Simulation summary

We ran HSE on neutral V_N in antiperovskite Co₃PdN (supercell of 40 atoms) and found that its electronic density of states near the Fermi level (within about 0.4 eV) is 0.235 states/eV per atom, its spin polarization ratio near the Fermi energy is -37.13 %, its cell spin magnetic moment is 50.19 μB and its maximum local spin moment is 2.324 μB.
When neutral V_Cr (site 1 of 3) in C1 Cr3 N5 Ti3 in P3m1 (supercell of 48 atoms) is calculated with r²SCAN (remark: not the ground state), the electronic density of states near the Fermi level (within about 0.4 eV) is 0.367 states/eV per atom, the spin polarization ratio near the Fermi energy is 39.82 %, the cell spin magnetic moment is 28.41 μB and the maximum local spin moment is 2.567 μB.
When the (100) facet of In1 La2 Pd2 in P4/mbm (d_slab = 11.7 Å) is calculated with MVS, the electronic density of states near the Fermi level (within about 0.2 eV) is 0.670 states/eV per atom.
We ran PBEsol+DMFT on the (100) facet of Ge1 La1 O1 Rh1 in P4/nmm (d_slab = 8.2 Å) and found that its calculated VBM–CBM gap is 0.00 eV.